1. W2SSe3 (space group P3m1), neutral S vacancy, 24-atom cell, from the pure elements: MACE-MPA-0+D3(BJ) (machine-learned potential) formation energy 3.65 eV
2. IrRh4Al5 intermetallic (space group P4/m, tetragonal), neutral iridium antisite on the rhodium site (Ir_{Rh}), 30-atom supercell, elemental reference states: DFT (PBE) (remark: doubtful: it includes the strain energy of another functional's geometry) formation energy 0.12 eV
3. YAlSi (space group Cmcm), neutral Si vacancy, 36-atom cell, from the pure elements: DFT (r2SCAN) formation energy 1.56 eV
4. InGa2Al3As2P4 (space group P1, triclinic), neutral indium antisite on the aluminum site (In_{Al}) (site 3 of 3), 36-atom supercell, elemental reference states: DFT (PBEsol) formation energy 0.73 eV
5. gallium aluminum nitride GaAl3N4 (space group P-43m, cubic), neutral nitrogen vacancy (V_{N}), 32-atom supercell, elemental reference states: PBE+rVV10L (remark: doubtful: it includes the strain energy of another functional's geometry) formation energy 5.22 eV
6. ZrTi2N3 (space group P-3m1), neutral Zr-on-Ti antisite, 24-atom cell, from the pure elements: WC (remark: doubtful: it includes the strain energy of another functional's geometry) formation energy 0.08 eV
7. Pt3In5Al (space group P3m1), neutral In vacancy (site 2 of 5), 36-atom cell, from the pure elements: DFT (PBE) (remark: doubtful: it includes the strain energy of another functional's geometry) formation energy 1.15 eV
8. SiGe (space group Amm2, orthorhombic), neutral silicon antisite on the germanium site (Si_{Ge}) (next to 1 Ge and 3 Si), -1.2% equibiaxial strain in (100) ∥ cubic {110}, supercell size: 32 atoms, μ at the Ge-rich limit: DFT (PBE) formation energy -0.12 eV
9. Al3N2P (space group P3m1, trigonal), neutral aluminum vacancy (V_{Al}) (site 6 of 6), 36-atom supercell, elemental reference states: DFT (PBE) formation energy 0.49 eV
10. Ge3Si3N8 (space group R-3m, rhombohedral), neutral germanium vacancy (V_{Ge}) (4-fold site), 28-atom supercell, elemental reference states: r²SCAN+rVV10 (remark: doubtful: it includes the strain energy of another functional's geometry) formation energy 8.59 eV
11. NaMgBO3 (space group C2/c, monoclinic), neutral oxygen vacancy (V_{O}) (5-fold site), 36-atom supercell, elemental reference states: SevenNet-l3i5 (machine-learned potential) formation energy 6.21 eV
12. In3GaN3As (space group P3m1, trigonal), neutral nitrogen vacancy (V_{N}) (next to 3 Ga and 1 In), 32-atom supercell, elemental reference states: DFT (PBEsol) formation energy 1.60 eV
13. HfZrO4 (hafnium zirconate) (space group P-4m2, tetragonal), neutral zirconium vacancy (V_{Zr}), 24-atom supercell, elemental reference states: WC (remark: doubtful: it includes the strain energy of another functional's geometry) formation energy 16.68 eV
14. In3NPAs (space group P3m1, trigonal), neutral indium vacancy (V_{In}) (next to 1 As and 3 P), 36-atom supercell, elemental reference states: MACE-MPA-0 (machine-learned potential) formation energy 2.80 eV
15. hexagonal dilithium peroxide (space group P6_3/mmc, hexagonal), neutral lithium vacancy (V_{Li}) (site 2 of 2), lithium-rich, 32 atoms/cell: DFT (r2SCAN) formation energy 3.81 eV
16. ruthenium niobium oxide RuNbO4 (space group Cmmm, orthorhombic), neutral oxygen vacancy (V_{O}) (next to 1 Nb and 2 Ru), 24-atom supercell, elemental reference states: DFT (PBEsol) formation energy 4.01 eV
17. TaMo3N4 (space group P-3m1), neutral Mo-on-Ta antisite, 32-atom cell, from the pure elements: PET-OMat-S (machine-learned potential) formation energy 0.75 eV
18. hafnium titanium zirconium oxide HfTiZr2O8 (space group I-42m, tetragonal), neutral hafnium antisite on the zirconium site (Hf_{Zr}), 48-atom supercell, elemental reference states: BLYP (remark: doubtful: it includes the strain energy of another functional's geometry) formation energy -0.22 eV
19. yttrium scandium nitride YSc5N6 (space group C2/m, monoclinic), neutral nitrogen self-interstitial (N_{i}), 24-atom supercell, elemental reference states: DFT (PBEsol) (remark: doubtful: it includes the strain energy of another functional's geometry) formation energy 2.07 eV
20. 2H-carborundum, neutral carbon antisite on the silicon site (C_{Si}), -0.75% biaxial (0001) strain, 36-atom supercell, C-rich conditions: DFT (r2SCAN) (remark: doubtful: it includes the strain energy of another functional's geometry) formation energy 3.02 eV
21. kesterite-type copper zinc tin selenide, neutral copper vacancy (V_{Cu}) (site 2 of 2), 32-atom supercell, elemental reference states: PET-MAD-S 1.6 (machine-learned potential) formation energy 0.35 eV
22. HfTi3O8 (space group Immm), neutral O vacancy (site 1 of 3), 36-atom cell, from the pure elements: DFT (PBE) formation energy 5.32 eV
23. NaBiSe2 (space group R3m), neutral Se interstitial, 32-atom cell, from the pure elements: MACE-MPA-0 (machine-learned potential) formation energy 1.45 eV
24. wurtzite CdO (space group P63mc), neutral O vacancy, 36-atom cell, Cd-rich: DFT (PBEsol) formation energy 0.38 eV